| Compound | Space group | Functional | Remark | Largest spin moment on one atom [μB] |
|---|---|---|---|---|
| Ti5Zn4Al | P4/mmm | PBEsol | doubtful | 0.179 |
| FeMgF<sub>4</sub> | C2/c, #15 | AM05 | - | 3.374 |